formula, symmetry, system, method, remark, result
beta-carborundum, -, "substitutional rhodium on the silicon site, 3C polytype, charge -1, spin 1, about Cs symmetry, nucleus: C with 4 Si at 1.88 to 1.90 Å, 4.76 Å from the atom with the most spin, mean of 4 alike, the higher in isotropic coupling's size of 2 such", HSE06 hybrid DFT, the ground state is unsure, ¹³C Fermi contact term a 7.08 MHz; axial component b of the carbon-13 hyperfine tensor (A∥ = a + 2b) 0.45 MHz; spin density integrated over the atom's Voronoi cell 0.009 electrons; N_s↑ − N_s↓ in the atom's PAW sphere 0.002 electrons; l = 1 component of the spin population in the atom's PAW sphere 0.004 electrons
C, Fd-3m, "As on C's site next to interstitial C, charge 0, spin 1/2, about Cs symmetry, nucleus: C with 4 C at 1.38 to 1.55 Å, 1.38 Å from the atom with the most spin", r2SCAN on HSE06 geometries, its atoms moved far from the named sites; in a test radical the isotropic part was over 25% off the all-electron value, ¹³C Fermi contact term a -24.5 MHz; axial component b of the carbon-13 hyperfine tensor (A∥ = a + 2b) -1.68 MHz